Hf6PdIn2 (P-62m), Sn substituting for In, 1 in 6 by BEEF-vdW => electronic DOS in a window of about ±0.4 eV centered on the Fermi energy 0.924 states/eV per atom